DFT results

Task: estimate the r²SCAN+rVV10 result for Se substituting for S (5-fold site) in MnSbS2Cl (space group Pnma) (1 in 16) (remark: not the ground state).
Answer: cell spin magnetic moment 40 μ_B and largest on-site spin moment 4.495 μ_B

Task: estimate the r2SCAN meta-GGA result for Rb2TeBr3ClI2 (space group Cm).
Answer: direction-averaged hole mass m_h (harmonic mean) 1.147 m₀, isotropic shear modulus μ (Hill approximation) 4.76 GPa, isotropic Young's modulus in the Voigt–Reuss–Hill (VRH) scheme 12.40 GPa, E_mix (ref. Rb2TeBr4I2 and Rb2TeCl4I2, both I4/m) 1.396 meV atom⁻¹, Poisson's ratio from the Hill-averaged bulk and shear moduli 0.303 and polycrystalline longitudinal sound velocity 2.056 km s⁻¹

Q: What does HSE06 hybrid DFT give for a (10-11)-oriented Nb7Rh6 surface (space group R-3m) (d_slab = 4.4 Å) (remark: doubtful: it includes the strain energy of another functional's geometry)?
A: The specific surface energy is 2.6 J/m^2.

Q: What does r2SCAN meta-GGA give for a neutral Y vacancy (next to 3 S and 3 Se) in Y3SeS2 (space group P-3m1) (24-atom cell)?
A: The average outward relaxation of the first-neighbor shell around the defect is 0.000 Å and the maximum atomic displacement in the host lattice is 0.082 Å.